First-principles data

Formula & Symmetry & Theory & E_form [eV per atom] \\
\hline
Ca1 Mg3 O4 & Cmmm & r²SCAN & -2.94 \\
Ru1 Te3 V1 & P21/m & r2SCAN+rVV10 & -0.24 \\
ordered Hf0.75Ti0.25N & R-3m & GGA-PBEsol & -1.87 \\
ordered Sr0.75Ca0.25S & Cmmm & r2SCAN+rVV10 & -2.47 \\